Computed values

According to LAK on r2SCAN geometries, a Zn atom (bonded to 4 O; 3.70 Å from the defect) at an O vacancy holding one H (charge -1; as H on metal; the missing O was bonded to 1 Ga and 2 Zn; nearest metals Zn at 1.6 Å, Ga at 1.7 Å, Zn at 2.1 Å, Zn at 2.8 Å and Zn at 3.7 Å) in a-InGaZnO4 at a low density of 5.24 g/cm³ (remark: such values missed their lab check; a learned potential made the glass; it may ionize in a larger cell; metals trap two of the electrons, and in HSE06 such forms are almost never as stable as charge +1) has a C_Q(⁶⁷Zn) of 24.6 MHz.